Calculated properties

Task: estimate the r2SCAN result for Nb2Mn4Ga3C3 (C2/m).
Answer: formation energy -0.28 eV/atom

Task: estimate the r2SCAN+rVV10 result for Ge3MoSe6 (P3m1).
Answer: density 5.62 g/cm³, energy above the lowest-energy combination of other phases 114 meV atom⁻¹, cohesive energy of the solid 3.74 eV/atom and N(E<sub>F</sub>) 0.11 per eV per atom

Q: What does r2SCAN give for SnGeC (P-3, trigonal)?
A: The energy above the lowest-energy combination of other phases is 64 meV atom⁻¹, the cohesive energy of the solid is 4.85 eV/atom and the N(E<sub>F</sub>) is 0.11 per eV per atom.

Q: What does r2SCAN+rVV10 give for Y<sub>3</sub>RuSb<sub>4</sub> (P-3m1, trigonal)?
A: The average volume per atom is 26.5 Å3/atom.

Q: What does r2SCAN+rVV10 give for a (110) slab of Cu<sub>4</sub>AlTe<sub>5</sub> (I-4, tetragonal)?
A: The E<sub>surf</sub> is 0.54 J/m2.

Task: estimate the r2SCAN+rVV10 result for Ag2CuPO4 (P21/c) (remark: the magnetic order is undecided).
Answer: total magnetic moment per atom 0.11 μB/atom

Q: What does r2SCAN give for ScW<sub>2</sub>Re<sub>2</sub>C<sub>4</sub> (P6<sub>3</sub>mc, hexagonal)?
A: The density is 13.91 g/cm³, the energy above the lowest-energy combination of other phases is 97 meV atom⁻¹, the cohesive energy of the solid is 7.43 eV/atom and the N(E<sub>F</sub>) is 0.29 per eV per atom.

Task: estimate the r2SCAN+U result for K<sub>11</sub>Co<sub>13</sub>O<sub>24</sub> (P1, triclinic).
Answer: density 3.73 g/cm³ and energy above the lowest-energy combination of other phases 48 meV atom⁻¹